Computed values

| formula | space group | case | method | calculated band-gap energy [eV] |
|---|---|---|---|---|
| BiInSb2Te6 | Imm2 | - | rSCAN | 0.00 |
| LiO8 | C2 | (001)-plane biaxial strain: -2.4% | HSEsol | 0.00 |